r2SCAN+rVV10 run on amorphous HfO2 with 6.7 F per nm², reaction HfCl4 → HfCl3* + Cl* at a full inhibitor layer of aniline (bound by aniline → aniline*; 3.3 per nm²), less one molecule per cell,, 1.19 nm² cell (remark: not checked against measurements; in the adsorbed product the ligand only bridges to the surface; one patch of a glass that a learned potential made; the slab has a lower form) finished: reaction energy (from the separated reactants to the adsorbed products) = -1.90 eV